DFT results

Crystal, Space group, System, Functional, Remark, Result
Re2WTaTe8, Pm, -, r2SCAN+rVV10, -, average DOS within approximately ±0.4 eV of the Fermi level 0.382 states/eV per atom
Ta3HfC2, P63/mmc, -, GGA-PBE, -, average DOS within approximately ±0.4 eV of the Fermi level 0.578 states/eV per atom
InSb4AlN6, P3m1, -, r2SCAN meta-GGA, -, average DOS within approximately ±0.4 eV of the Fermi level 0.314 states/eV per atom
lacunar spinel Mo4AlS8, F-43m, -1.5% biaxial strain in the (001) plane, DFT-LDA, "doubtful: the average over energy may be far from the value at the Fermi level itself, and can even change the other way", average DOS within approximately ±0.4 eV of the Fermi level 0.367 states/eV per atom
MoSTe, F-43m, -, revPBE, -, average DOS within approximately ±0.4 eV of the Fermi level 0.717 states/eV per atom
Na2Mn2PAs, P4mm, spins ferromagnetic, GGA-PBEsol, -, average DOS within approximately ±0.4 eV of the Fermi level 0.593 states/eV per atom; spin polarization near the Fermi level -19.11 %; max. atomic spin moment ms 1.569 μ_B
AgHgS, Cmcm, -, GGA-PBEsol, doubtful, average DOS within approximately ±0.4 eV of the Fermi level 0.155 states/eV per atom
HfZrTi2Cr8, P3m1, on the lattice of HfZrTi2W8, GGA-PBEsol, doubtful, average DOS within approximately ±0.4 eV of the Fermi level 1.268 states/eV per atom; spin polarization near the Fermi level 1.62 %; max. atomic spin moment ms 1.811 μ_B